Simulation summary

compound & space group & system & method & remark & result \\
\hline
LiCrW2O8 & C2/c & - & r2SCAN+U & - & Li a-axis RMS displacement at 298 K 0.124 Å; rms displacement u_rms of Li along [010] at T = 298 K 0.157 Å; √⟨u_c²⟩ of Li at 298 K 0.115 Å; Cr a-axis RMS displacement at 298 K 0.058 Å; rms displacement u_rms of Cr along [010] at T = 298 K 0.061 Å; √⟨u_c²⟩ of Cr at 298 K 0.059 Å \\
B2Ir6Sn5 & P-62m & - & r2SCAN + SOC & The undoped crystal's own electrons and holes change the coefficient by 10 μV/K or more up to 10²¹ per cm³ at 300 K, up to 10²¹ at 600 K and up to 10²¹ at 900 K, and the second set's often at heavier doping and lower temperature too. Those values, of which some even have their sign reversed, hang on the overlap, and on giving electrons and holes the same relaxation time. r2SCAN can close a real gap. HSE06 gives these bands no gap & Seebeck coefficient α at 300 K without doping -4 μV/K; Seebeck coefficient α at 600 K without doping 1 μV/K; Seebeck coefficient α at 900 K without doping 6 μV/K \\
CaSr2Te3 & Immm & - & r2SCAN+rVV10 & - & single-axis rms displacement u_rms (Sr, 298 K) 0.107 Å; single-axis rms displacement u_rms (Ca, 298 K) 0.115 Å; single-axis rms displacement u_rms (Te, 298 K) 0.104 Å \\
Ag2Sn3Te4 & C2/m & - & r2SCAN+rVV10 & - & atomic volume 29 Å3/atom \\
KCuPO4 (potassium copper phosphate) & Cmce & 300 K & r²SCAN & - & wavenumber below which vibrational modes carry 50% of the heat current 48 cm-1; wavenumber below which vibrational modes carry 90% of the heat current 197 cm-1 \\
TiS (titanium(II) sulfide) & P63/mmc & - & r²SCAN & - & phonon free energy Fph(50 K) 48 meV/atom; phonon free energy Fph(100 K) 47 meV/atom; phonon free energy Fph(200 K) 37 meV/atom; phonon free energy Fph(298 K) 18 meV/atom; phonon free energy Fph(600 K) -80 meV/atom; phonon free energy Fph(1000 K) -269 meV/atom \\
F2La2O7Ta2 & C2/m & holes & r2SCAN + SOC & - & maximum power factor per unit relaxation time (PF/τ) at 300 K 13 ×10¹⁰ W/(m K² s); maximum power factor per unit relaxation time (PF/τ) at 600 K 17 ×10¹⁰ W/(m K² s); maximum power factor per unit relaxation time (PF/τ) at 900 K 22 ×10¹⁰ W/(m K² s) \\
Ag2AlGaS4 & I-4 & holes & r2SCAN + SOC & - & maximum power factor per unit relaxation time (PF/τ) at 300 K 29 ×10¹⁰ W/(m K² s); maximum power factor per unit relaxation time (PF/τ) at 600 K 41 ×10¹⁰ W/(m K² s); maximum power factor per unit relaxation time (PF/τ) at 900 K 42 ×10¹⁰ W/(m K² s) \\
AlGaMgSeTe3 & P1 & - & r2SCAN and r2SCAN+rVV10 & signs depend on the cell's orientation & electro-optical coefficient r52 -4.30 pm/V; electro-optical coefficient r41 -4.27 pm/V; electro-optical coefficient r63 -3.76 pm/V; electro-optical coefficient r13 1.05 pm/V; electro-optical coefficient r51 1.04 pm/V; electro-optical coefficient r53 -0.92 pm/V \\
Sr2PdF6 & Cmce & - & r²SCAN & - & maximum polar LO phonon wavenumber 568 cm-1 \\
Mg2O8Te3 & C2/c & - & r²SCAN & - & static dielectric constant ε0 15 \\
orthorhombic lithium copper vanadate & - & - & r2SCAN and HSE06 & - & optical permittivity ε_opt 4.23; ionic contribution to the dielectric constant 7.53; refractive index (RI) 2.06; optical birefringence 0.214; R (below Eg) 0.120; electronic part of the polarisability (αel) 8.78 Å³ per formula unit \\